formula, space group, system, functional, remark, result
Ru-Ir-Cu-Al compound Ru2IrCuAl2, P4/mmm, "point defect In_{Ru}, 1 in 8", r2SCAN-L, -, density of states within about 0.4 eV of the Fermi energy 0.776 states/eV per atom
Mg-Zn-In compound Mg5Zn2In, Fmmm, "neutral point defect O_{i}, 32-atom cell", PBEsol, -, density of states within about 0.4 eV of the Fermi energy 0.373 states/eV per atom
NiSi (nickel monosilicide), Pmmn, "point defect Ga_{Ni}, 1 in 16", r²SCAN, -, density of states within about 0.4 eV of the Fermi energy 0.336 states/eV per atom
SrLaTi2O6 (strontium lanthanum titanium oxide), Pmn21, -, SCAN+rVV10, -, density of states within about 0.4 eV of the Fermi energy 0.292 states/eV per atom
Sc2HfZrIr2Co2, P-4m2, -, PBEsol, -, density of states within about 0.4 eV of the Fermi energy 0.757 states/eV per atom; mixing energy relative to ScHfIrCo and ScZrIrCo in the F-43m structure 0.077 meV per atom
TaTi3C4 (tantalum titanium carbide), Cmmm, -, r²SCAN, -, density of states within about 0.4 eV of the Fermi energy 0.227 states/eV per atom
SrCaIr2Si2 (strontium calcium iridium silicide), P4mm, "point defect Co_{Ir}, 1 in 8", HISS, -, density of states within about 0.4 eV of the Fermi energy 0.361 states/eV per atom
Ta2NbMoS8 (tantalum niobium molybdenum sulfide), Pmm2, "neutral point defect v_{S} (next to 1 Nb and 2 Ta), 24-atom cell", r2SCAN+D3(BJ), -, density of states within about 0.4 eV of the Fermi energy 0.384 states/eV per atom
Co3Ga3Ge (cobalt gallium germanide), R-3m, "neutral point defect Co_{Ge}, 28-atom cell", optB88-vdW, -, density of states within about 0.4 eV of the Fermi energy 0.725 states/eV per atom; spin polarization near EF -20.23 %; total magnetization of the cell 5.401 μ_B; maximum site-projected spin moment 1.377 μ_B
Mg-Mn-Rh compound MgMnRh2, P4/mmm, "point defect Cr_{Mn}, 1 in 8", r²SCAN, -, density of states within about 0.4 eV of the Fermi energy 0.628 states/eV per atom; spin polarization near EF 1.51 %; total magnetization of the cell 1.041 μ_B; maximum site-projected spin moment 4.035 μ_B
L12 Fe3Pt, Pm-3m, "Co substituting for Pt, 1 in 8", r2SCAN+rVV10, -, density of states within about 0.4 eV of the Fermi energy 0.856 states/eV per atom; spin polarization near EF -74.27 %; total magnetization of the cell 75.34 μ_B; maximum site-projected spin moment 3.076 μ_B
Ti3Al3Si2C4, P-3m1, "neutral Al-on-Ti antisite (6-fold site), 48-atom cell", revTPSS, "doubtful: the cells may differ in a second way, such as a distortion that only some of them made, so their differences needn't come from the stated change", density of states within about 0.4 eV of the Fermi energy 0.258 states/eV per atom
Pd2B (palladium boride), Pnnm, "point defect In_{Pd}, 1 in 16", PBEsol, -, density of states within about 0.4 eV of the Fermi energy 0.239 states/eV per atom
W-Pt-Ni compound WPt2Ni2, C2/m, "neutral point defect H_{i}, 30-atom cell", LDA, -, density of states within about 0.4 eV of the Fermi energy 0.802 states/eV per atom
Co-Ni-Ga compound CoNi2Ga6, P-3m1, "neutral point defect He_{i}, 36-atom cell", r2SCAN+rVV10, doubtful: the cell's symmetry or starting geometry may have kept it from a lower structure, density of states within about 0.4 eV of the Fermi energy 0.435 states/eV per atom
Sn3Ge2Si7, Cm, "point defect Ga_{Ge} (next to 4 Si), 1 in 6", HISS, -, density of states within about 0.4 eV of the Fermi energy 0.050 states/eV per atom
SrCd2Ge2 (strontium cadmium germanide), I4/mmm, "point defect Al_{Ge}, 1 in 10", r2SCAN+SOC, -, density of states within about 0.4 eV of the Fermi energy 0.283 states/eV per atom
Nb-Ru compound Nb8Ru, I4/mmm, -, BEEF-vdW, -, density of states within about 0.4 eV of the Fermi energy 1.014 states/eV per atom
Ti-Nb-Co compound Ti3NbCo8, Cm, "neutral point defect v_{Co} (site 1 of 4), 36-atom cell", SOGGA11, -, density of states within about 0.4 eV of the Fermi energy 1.426 states/eV per atom
SrMg5, P6/mmm, "Ca substituting for Sr, 1 in 12", r²SCAN, -, density of states within about 0.4 eV of the Fermi energy 0.544 states/eV per atom
Fe7Co5Ni2, P4/mmm, "Pt substituting for Fe (site 4 of 4), 14.3% Pt", LDA (VWN), -, density of states within about 0.4 eV of the Fermi energy 1.012 states/eV per atom; spin polarization near EF -60.81 %; total magnetization of the cell 26.54 μ_B; maximum site-projected spin moment 2.741 μ_B
Ti-Ni-Al compound TiNi2Al, P63/mmc, "neutral point defect v_{Ti}, 32-atom cell", AM05, -, density of states within about 0.4 eV of the Fermi energy 0.747 states/eV per atom
V-Co-Pd compound V4Co5Pd, Cm, -, r²SCAN, doubtful, density of states within about 0.4 eV of the Fermi energy 0.904 states/eV per atom; spin polarization near EF -9.34 %; maximum site-projected spin moment 1.260 μ_B
Zr2BTe, P63/mmc, "Br substituting for Te, 12.5% Br", PBEsol+SOC, -, density of states within about 0.4 eV of the Fermi energy 0.441 states/eV per atom